DFT results

1. In7P6Sb in R3m, No. 160, +4.5% shear strain between [1-100] and [11-20]: HSE06 energy difference ΔE with respect to the unstrained lattice 6.419 meV atom⁻¹, shear stress component 1.690 GPa
2. LuNaO2 in P63/mmc, No. 194, +2% uniaxial strain along [1-100], other dimensions held: PET-OMAD-S (machine-learned potential) energy difference ΔE with respect to the unstrained lattice 4.375 meV atom⁻¹, axial stress under uniaxial loading (tensile positive) 5.228 GPa
3. MgZnO2 in Pmmn, +2% biaxial strain in the (100) plane: r2SCAN energy difference ΔE with respect to the unstrained lattice 8.246 meV atom⁻¹, avg. in-plane stress (+ = tension) 6.909 GPa
4. CdAs2 in I4122, No. 98, +1.6% uniaxial strain along [001], other dimensions held: LDA energy difference ΔE with respect to the unstrained lattice 1.641 meV atom⁻¹, axial stress under uniaxial loading (tensile positive) 1.528 GPa
5. Al3AsSb2 in I-4m2, No. 119, -1.5% uniaxial strain along [001]: r2SCAN+rVV10 energy difference ΔE with respect to the unstrained lattice 1.192 meV atom⁻¹, axial stress under uniaxial loading (tensile positive) -0.921 GPa
6. SrGa4O7 in C2/c, -0.75% uniaxial strain along [010]: PBEsol energy difference ΔE with respect to the unstrained lattice 0.289 meV atom⁻¹, axial stress under uniaxial loading (tensile positive) -0.861 GPa
7. PtPdW in Cmcm, No. 63, +3.6% biaxial strain in the (100) plane, other dimensions held: PET-MAD-S 1.6 (machine-learned potential) energy difference ΔE with respect to the unstrained lattice 67.50 meV atom⁻¹, avg. in-plane stress (+ = tension) 18.31 GPa
8. Sb4Se4TeS in P2/m, No. 10, -1.5% biaxial strain in the (001) plane: MACE-MPA-0+D3(BJ) (machine-learned potential) energy difference ΔE with respect to the unstrained lattice 2.205 meV atom⁻¹, avg. in-plane stress (+ = tension) -0.906 GPa